First-principles data

[PBE+D3] Sn3Cd3SSe5 (P3m1): calculated band gap = 0.5 eV
[r²SCAN] vanadium cobalt nickel silicide (V3Co2NiSi3) (P3m1), under uniaxial strain of -0.8% in the [1-100] direction (remark: doubtful): volume = 13 Å³ per atom
[PBE] NbAlP2Cl2 (P2/m): formation energy = -0.5 eV per atom
[LDA] Li8GeO6 (P63cm): elastic constant C33 = 158.2 GPa, elastic constant C44 = 64.46 GPa, Poisson's ratio (Hill average) = 0.229, longitudinal speed of sound in a polycrystal = 7.643 km/s, transverse speed of sound in a polycrystal = 4.530 km/s, elastic Debye temperature = 723.5 K